Computed values

Task: estimate the transition-state theory on rev-vdW-DF2//r2SCAN+rVV10 result for the reaction MoO2Cl* + H2 → MoHO2* + HCl on amorphous HfO2 with 6.7 OH per square nanometre, following O-H* + MoO2Cl2 → O-MoO2Cl* + HCl (1.19 nm² cell, gas at 10 Pa) (remark: not checked against measurements; no saddle was found; one patch of a glass that a learned potential made).
Answer: lg of the reactive collision probability at the surface at 250 °C -14.5

Task: estimate the transition-state theory on rev-vdW-DF2//r2SCAN+rVV10 result for the reaction [C2H3O2]* + Mo(C6H6)2 → [C2H3O2]Mo(C6H6)* + C6H6 at a full inhibitor layer of acetic acid (bound by AcOH → C2H3O2* + ½ H2; 7.4 per nm²) on W(110) (clean surface) (1.48 nm² cell, gas at 10 Pa) (remark: not checked against measurements; a lower path may exist; a structure isn't fully relaxed; from a constrained structure, not a true saddle; with estimated vibrations).
Answer: lg of the reactive collision probability at the surface at 250 °C -24.4

Q: What does transition-state theory with Eckart tunneling on ωB97M-V//ωB97X-D3(BJ) give for the oxidative addition reaction RhCl(CO) + SiH2Cl2 → Rh(SiH2Cl)Cl2(CO) in the gas phase (remark: this method missed its lab check on rates; a lower saddle may exist; needs a change of spin, so may be far slower; overstated, as the saddle lies below the reactants; may be far slower at low pressure)?
A: The log10 P_rxn (per collision, singlet channel, T = 100 °C, high-pressure limit) is -2.1, the log10 P_rxn (per collision, singlet channel, T = 200 °C, high-pressure limit) is -2.8, the log10 P_rxn (per collision, singlet channel, T = 300 °C, high-pressure limit) is -3.2 and the log10 P_rxn (per collision, singlet channel, T = 400 °C, high-pressure limit) is -3.5.

Task: estimate the transition-state theory with Eckart tunneling on ωB97M-V//ωB97X-D3(BJ) result for the gas-phase ligand exchange WF6 + SiH2Cl2 → WHF5 + SiHCl2F (remark: not checked against measurements).
Answer: log10 per-collision reaction probability (HPL, 100 °C) -19.9, log10 per-collision reaction probability (HPL, 200 °C) -16.8, log10 per-collision reaction probability (HPL, 300 °C) -14.8 and log10 per-collision reaction probability (HPL, 400 °C) -13.4

Task: estimate the transition-state theory with Eckart tunneling on ωB97M-V//ωB97X-D3(BJ) result for the oxidative addition reaction RhCl(PF3) + SiH2Cl2 → Rh(SiH2Cl)Cl2(PF3) in the gas phase (remark: this method missed its lab check on rates; in ωB97M-V at 300 °C it's limited by collisions, so only an upper bound; needs a change of spin, so may be far slower; overstated, as the saddle lies below the reactants; may be far slower at low pressure).
Answer: log10 P_rxn (per collision, singlet channel, T = 100 °C, high-pressure limit) 0.0, log10 P_rxn (per collision, singlet channel, T = 200 °C, high-pressure limit) 0.0, log10 P_rxn (per collision, singlet channel, T = 300 °C, high-pressure limit) -0.2 and log10 P_rxn (per collision, singlet channel, T = 400 °C, high-pressure limit) -0.9

Task: estimate the transition-state theory on r2SCAN+rVV10 result for the reaction Ru(PhEt)(Et-chd) → Ru(PhEt)* + Et-chd* (Ru(PhEt)(Et-chd) = (1-ethyl-1,4-cyclohexadiene)(ethylbenzene)ruthenium) at a full inhibitor layer of acetic acid (bound by AcOH → C2H3O2* + ½ H2; 5.6 per nm²) on bare TiN(100) (1.78 nm² cell, gas at 10 Pa) (remark: not checked against measurements; a structure isn't fully relaxed; from a constrained structure, not a true saddle; with estimated vibrations).
Answer: lg of the reactive collision probability at the surface at 250 °C -47.4

Q: What does transition-state theory on HSE06-D3(BJ)//r2SCAN+rVV10 give for the reaction OH* + BuPO3H2 → O2P(OH)Bu* + H2O (BuPO3H2 = butylphosphonic acid) on hydroxylated m-ZrO2(-111) with 4.5 bridging OH/nm² (1.33 nm² cell, gas at 10 Pa) (remark: r2SCAN+rVV10 missed its lab check on sticking probabilities; an upper limit; no saddle was found; with estimated vibrations)?
A: The lg of the reactive collision probability at the surface at 250 °C is 0.0.

Q: What does transition-state theory on optB88-vdW//r2SCAN+rVV10 give for the reaction MoO2Cl2 → MoO2Cl* + Cl* at a full inhibitor layer of bis(dimethylamino)dimethylsilane (bound by SiMe2(NMe2)2 → SiC6H17N2* + ½ H2; 2.0 per nm²), less one molecule per cell, on bare Mo(110) (1.54 nm² cell, gas at 10 Pa) (remark: not checked against measurements; an upper limit; with estimated vibrations)?
A: The lg of the reactive collision probability at the surface at 400 °C is 0.0.

Task: estimate the transition-state theory with Eckart tunneling on ωB97M-V//ωB97X-D3(BJ) result for the oxidative addition reaction PtCl2(CO)2 + H2 → PtH2Cl2(CO)2 in the gas phase (remark: this method missed its lab check on rates; may be far slower at low pressure).
Answer: log10 per-collision reaction probability (HPL, 100 °C) -19.8, log10 per-collision reaction probability (HPL, 200 °C) -16.3, log10 per-collision reaction probability (HPL, 300 °C) -13.9 and log10 per-collision reaction probability (HPL, 400 °C) -12.3

Task: estimate the transition-state theory on r2SCAN+rVV10 result for the reaction SiH(NMe2)3 → Si(NMe2)3* + H* (SiH(NMe2)3 = tris(dimethylamino)silane) at a full inhibitor layer of aniline (bound by aniline → C6H6N* + ½ H2; 1.9 per nm²), less one molecule per cell, on Ru(0001) (clean surface) (1.57 nm² cell, gas at 10 Pa) (remark: not checked against measurements; an upper limit; with estimated vibrations).
Answer: lg of the reactive collision probability at the surface at 250 °C 0.0

Q: What does transition-state theory with Eckart tunneling on ωB97M-V//ωB97X-D3(BJ) give for the gas-phase reaction MoO2Br2 + SiH(OSiH3)3 → MoH(O)(OSi(OSiH3)3)Br2 (second reactant: a molecular model of a hydride; surface modeled: silica) (remark: not checked against measurements)?
A: The log10 per-collision reaction probability (HPL, 100 °C) is -16.5, the log10 per-collision reaction probability (HPL, 200 °C) is -14.5, the log10 per-collision reaction probability (HPL, 300 °C) is -13.2 and the log10 per-collision reaction probability (HPL, 400 °C) is -12.2.

Q: What does transition-state theory with Eckart tunneling on ωB97M-V//ωB97X-D3(BJ) give for the oxidative addition reaction RhCl(PF3)2 + HCl → RhHCl2(PF3)2 in the gas phase (remark: this method missed its lab check on rates; overstated, as the saddle lies below the reactants; may be far slower at low pressure)?
A: The log10 per-collision reaction probability (HPL, 100 °C) is -3.1, the log10 per-collision reaction probability (HPL, 200 °C) is -3.3, the log10 per-collision reaction probability (HPL, 300 °C) is -3.4 and the log10 per-collision reaction probability (HPL, 400 °C) is -3.4.

Q: What does transition-state theory with Eckart tunneling on ωB97M-V//ωB97X-D3(BJ) give for the gas-phase reaction Hf(CH3O)(MeCp)2(CH3) + SiH(NH2)3 → HfH(CH3O)(MeCp)2 + Si(CH3)(NH2)3 (second reactant: a molecular model of a hydride on nitride; surface modeled: silicon nitride) (remark: not checked against measurements)?
A: The log10 per-collision reaction probability (HPL, 100 °C) is -20.7, the log10 per-collision reaction probability (HPL, 200 °C) is -18.0, the log10 per-collision reaction probability (HPL, 300 °C) is -16.2 and the log10 per-collision reaction probability (HPL, 400 °C) is -15.0.

Q: What does transition-state theory with Eckart tunneling on ωB97M-V//ωB97X-D3(BJ) give for gas-phase ligand exchange between TiBr4 and BCl3 to form TiBr3Cl and BBrCl2 (remark: not checked against measurements)?
A: The log10 per-collision reaction probability (HPL, 100 °C) is -11.5, the log10 per-collision reaction probability (HPL, 200 °C) is -10.1, the log10 per-collision reaction probability (HPL, 300 °C) is -9.2 and the log10 per-collision reaction probability (HPL, 400 °C) is -8.5.

Q: What does transition-state theory with Eckart tunneling on ωB97M-V//ωB97X-D3(BJ) give for the gas-phase silylation WH2Cp2 + Si2H6 → WH(SiH3)Cp2 + SiH4 (remark: not checked against measurements; a lower saddle may exist)?
A: The log10 per-collision reaction probability (HPL, 100 °C) is -31.1, the log10 per-collision reaction probability (HPL, 200 °C) is -25.6, the log10 per-collision reaction probability (HPL, 300 °C) is -21.9 and the log10 per-collision reaction probability (HPL, 400 °C) is -19.4.

Task: estimate the transition-state theory with Eckart tunneling on ωB97M-V//ωB97X-D3(BJ) result for the bimolecular gas-phase abstraction step CH3 + MoOCl3 → CH3Cl + MoOCl2 (remark: not checked against measurements).
Answer: log10 per-collision reaction probability (HPL, 100 °C) -8.5, log10 per-collision reaction probability (HPL, 200 °C) -7.6, log10 per-collision reaction probability (HPL, 300 °C) -7.0 and log10 per-collision reaction probability (HPL, 400 °C) -6.5